First-principles data

PW6B95-D3(BJ)//ωB97X-D3(BJ) gives the gas-phase reaction Ti(N(CH3)2)4 + cyclo[NHSiH2NHSiH2] → Ti(NHSiH2NHSiH2N(CH3)2)(N(CH3)2)3 (second reactant: a molecular model of a silazane ring of two Si; surface modeled: silicon nitride) (remark: not checked against measurements; a structure keeps a stray imaginary mode) a reaction enthalpy ΔHr (298 K) of -112.8 kJ mol⁻¹.
PW6B95-D3(BJ)//ωB97X-D3(BJ) gives the gas-phase ligand exchange Hf(N(CH3)2)3Cp + AlH3 → HfH(N(CH3)2)2Cp + AlH2(N(CH3)2) (remark: not checked against measurements) a reaction enthalpy ΔHr (298 K) of -12.6 kJ mol⁻¹.
r2SCAN-D4//ωB97X-D3(BJ) predicts that the gas-phase protonolysis Al(CH₃CH(CH₃)O)(CH₃)₂ + HI → Al(CH₃CH(CH₃)O)(CH₃)I + CH₄ has a reaction enthalpy ΔHr (298 K) of -159.1 kJ mol⁻¹.
r2SCAN-D4//ωB97X-D3(BJ) gives the gas-phase abstraction Ga(CH3)3 + CF3 → Ga(CH2)(CH3)2 + CHF3 a reaction enthalpy ΔHr (298 K) of -22.8 kJ mol⁻¹.
ωB97M-V//ωB97X-D3(BJ) predicts that the gas-phase protolysis MoH(O)2I + H2 → MoH2(O)2 + HI (remark: this method missed its lab check on transition metals' reaction enthalpies) has a reaction enthalpy ΔHr (298 K) of 127.9 kJ mol⁻¹, a ΔrG(100 °C, 1 bar) of 121.6 kJ mol⁻¹, a ΔrG(200 °C, 1 bar) of 120.3 kJ mol⁻¹, a ΔrG(300 °C, 1 bar) of 119.1 kJ mol⁻¹ and a ΔrG(400 °C, 1 bar) of 118.1 kJ mol⁻¹.
ωB97M-V//ωB97X-D3(BJ) gives the protolytic elimination of HCl from Mo(CH₃O)₂Cl₃ + CH₃OH to form Mo(CH₃O)₃Cl₂ in the gas phase (remark: this method missed its lab check on transition metals' reaction enthalpies) a reaction enthalpy ΔHr (298 K) of 3.8 kJ mol⁻¹, a ΔrG(100 °C, 1 bar) of 12.1 kJ mol⁻¹, a ΔrG(200 °C, 1 bar) of 14.5 kJ mol⁻¹, a ΔrG(300 °C, 1 bar) of 16.8 kJ mol⁻¹ and a ΔrG(400 °C, 1 bar) of 19.0 kJ mol⁻¹.
PBE0-D3(BJ)//ωB97X-D3(BJ) gives the gas-phase silylation Cu(hfac)(cod) + SiH4 → Cu(SiH3)(cod) + Hhfac (Hhfac: hexafluoroacetylacetone (enol), cod: 1,5-cyclooctadiene, hfac: hexafluoroacetylacetonate) (remark: not checked against measurements) a reaction enthalpy ΔHr (298 K) of 135.1 kJ mol⁻¹.
ωB97M-V//ωB97X-D3(BJ) predicts that the gas-phase insertion Co(tmeda)Cl2 + SiF2 → Co(SiClF2)(tmeda)Cl (tmeda: tetramethylethylenediamine) (remark: this method missed its lab check on transition metals' reaction enthalpies) has a reaction enthalpy ΔHr (298 K) of -111.0 kJ mol⁻¹, a ΔrG(100 °C, 1 bar) of -45.6 kJ mol⁻¹, a ΔrG(200 °C, 1 bar) of -27.4 kJ mol⁻¹, a ΔrG(300 °C, 1 bar) of -9.3 kJ mol⁻¹ and a ΔrG(400 °C, 1 bar) of 8.7 kJ mol⁻¹.
PW6B95-D3(BJ)//ωB97X-D3(BJ) gives the gas-phase silylation MoO2I2 + SiHCl3 → MoO2(SiCl3)I + HI (remark: not checked against measurements; a species has a lower, rearranged form) a reaction enthalpy ΔHr (298 K) of 117.6 kJ mol⁻¹.
PBE0-D3(BJ)//ωB97X-D3(BJ) gives the gas-phase oxidative addition Rh(hfac)(CO) + CH₃CH₂I → Rh(C₂H₅)(hfac)I(CO) (hfac: hexafluoroacetylacetonate) (remark: the same calculation in ωB97M-V missed its lab check on transition metals' reaction enthalpies) a reaction enthalpy ΔHr (298 K) of -165.8 kJ mol⁻¹.
CCSD(T)//ωB97X-D3(BJ) gives the O-atom transfer Co(CH₂CHCH₂)(CO)₂(g) + N₂O(g) → CoO(CH₂CHCH₂)(CO)₂(g) + N₂(g) (remark: the same calculation in ωB97M-V missed its lab check on transition metals' reaction enthalpies; a large T1 diagnostic; a species has a lower, rearranged form) a reaction enthalpy ΔHr (298 K) of -74.5 kJ mol⁻¹.
ωB97M-V//ωB97X-D3(BJ) gives the vapor-phase conversion of WH₂Br₃ and BH₃ into WH₃Br₂ and BH₂Br by exchange of ligands (remark: not checked against measurements; strong spin-orbit coupling is left out) a reaction enthalpy ΔHr (298 K) of 23.2 kJ mol⁻¹, a ΔrG(100 °C, 1 bar) of 18.4 kJ mol⁻¹, a ΔrG(200 °C, 1 bar) of 16.5 kJ mol⁻¹, a ΔrG(300 °C, 1 bar) of 14.5 kJ mol⁻¹ and a ΔrG(400 °C, 1 bar) of 12.4 kJ mol⁻¹.
PW6B95-D3(BJ)//ωB97X-D3(BJ) predicts that the protolytic elimination of HCl from MoH(O)₂Cl + H₂ to form MoH₂(O)₂ in the gas phase (remark: the same calculation in ωB97M-V missed its lab check on transition metals' reaction enthalpies) has a reaction enthalpy ΔHr (298 K) of 142.8 kJ mol⁻¹.
ωB97M-V//ωB97X-D3(BJ) gives the gas-phase ligand exchange Pt(CH3)2(cod) + Al(N(CH3)2)3 → Pt(N(CH3)2)(CH3)(cod) + Al(N(CH3)2)2(CH3) (cod: 1,5-cyclooctadiene) (remark: not checked against measurements) a reaction enthalpy ΔHr (298 K) of 82.6 kJ mol⁻¹, a ΔrG(100 °C, 1 bar) of 80.1 kJ mol⁻¹, a ΔrG(200 °C, 1 bar) of 79.6 kJ mol⁻¹, a ΔrG(300 °C, 1 bar) of 79.1 kJ mol⁻¹ and a ΔrG(400 °C, 1 bar) of 78.6 kJ mol⁻¹.
CCSD(T)//ωB97X-D3(BJ) predicts that the gas-phase abstraction by O from Al(CH₃CH(CH₃)O)(CH₃)₂, giving Al(CH₃C(CH₃)O)(CH₃)₂ + OH has a reaction enthalpy ΔHr (298 K) of -34.4 kJ mol⁻¹.
r2SCAN-D4//ωB97X-D3(BJ) gives the gas-phase protolysis VCl4 + N2H4 → V(NH2NH)Cl3 + HCl (remark: the same calculation in ωB97M-V missed its lab check on transition metals' reaction enthalpies) a reaction enthalpy ΔHr (298 K) of -23.6 kJ mol⁻¹.
r2SCAN-D4//ωB97X-D3(BJ) gives the vapor-phase protolysis MoOF₄ + (CH₃)₂NNH₂ -> MoO(CH₃N(CH₃)NH)F₃ + HF (remark: the same calculation in ωB97M-V missed its lab check on transition metals' reaction enthalpies) a reaction enthalpy ΔHr (298 K) of -19.4 kJ mol⁻¹.
CCSD(T)//ωB97X-D3(BJ) gives the gas-phase ligand exchange MoBr4 + BCl3 → MoBr3Cl + BBrCl2 (remark: not checked against measurements) a reaction enthalpy ΔHr (298 K) of 19.7 kJ mol⁻¹.
CCSD(T)//ωB97X-D3(BJ) predicts that the gas-phase silylation reaction NbI₅ + SiH₂Cl₂ → Nb(SiHCl₂)I₄ + HI (remark: not checked against measurements; an atom bridges the metal and another atom in the product) has a reaction enthalpy ΔHr (298 K) of 78.6 kJ mol⁻¹.
r2SCAN-D4//ωB97X-D3(BJ) predicts that the gas-phase protonolysis MoO₂Br₂ + CH₃C(O)OH → MoO₂(CH₃C(O)O)Br + HBr (remark: the same calculation in ωB97M-V missed its lab check on transition metals' reaction enthalpies) has a reaction enthalpy ΔHr (298 K) of 12.1 kJ mol⁻¹.
r2SCAN-D4//ωB97X-D3(BJ) gives the gas-phase ligand exchange Ta(CH3)3Cl2 + Zn(C2H5)2 → Ta(C2H5)(CH3)2Cl2 + Zn(C2H5)(CH3) (remark: not checked against measurements) a reaction enthalpy ΔHr (298 K) of -12.7 kJ mol⁻¹.
PBE0-D3(BJ)//ωB97X-D3(BJ) predicts that the protolysis reaction RhCl(PF₃)₂(g) + (CH₃)₃CNH₂(g) → Rh((CH₃)₃CNH)(PF₃)₂(g) + HCl(g) (remark: the same calculation in ωB97M-V missed its lab check on transition metals' reaction enthalpies) has a reaction enthalpy ΔHr (298 K) of 66.0 kJ mol⁻¹.
PW6B95-D3(BJ)//ωB97X-D3(BJ) predicts that the vapor-phase conversion of GaH₂(CH₃) and BH₃ into GaH₃ and BH₂CH₃ by exchange of ligands (remark: not checked against measurements) has a reaction enthalpy ΔHr (298 K) of -24.3 kJ mol⁻¹.
PW6B95-D3(BJ)//ωB97X-D3(BJ) gives the vapor-phase abstraction reaction of RhH(PF₃)₄ with chlorine atoms producing Rh(PF₃)₄ and HCl (remark: the same calculation in ωB97M-V missed its lab check on transition metals' reaction enthalpies) a reaction enthalpy ΔHr (298 K) of -119.7 kJ mol⁻¹.